Calculated properties

| Compound | Space group | Theory | Remark | Formation energy from the elements [eV/atom] | measured |
|---|---|---|---|---|---|
| MnPd4 | I4/mmm | DFT (PBE) | - | -0.12 | - |
| BeSiN$_2$ | P3m1, no. 156 | DFT (PBEsol) | doubtful: it includes the strain energy of another functional's geometry | -1.20 | - |
| ZrMoN$_2$ | P$\bar{3}$m1, no. 164 | r2SCAN+rVV10 | doubtful: it includes the strain energy of another functional's geometry | -1.06 | - |
| ZrTiC | R3m, no. 160 | PET-MAD-S 1.6 (machine-learned potential) | - | -0.70 | - |
| VOs$_2$Al | Fm$\bar{3}$m, no. 225 | DFT (PBE) | - | -0.44 | - |
| NbW$_2$TaSe$_8$ | P3m1, no. 156 | PBE+D3(BJ) | - | -0.68 | - |
| SnSi$_5$C$_6$ | Cm, no. 8 | SevenNet-l3i5 (machine-learned potential) | - | -0.03 | - |
| InTe | R3m, no. 160 | r2SCAN+D3(BJ) | doubtful: it includes the strain energy of another functional's geometry | -0.45 | InTe (I4/mcm): formation enthalpy -17.2 kcal/mol (298 K) |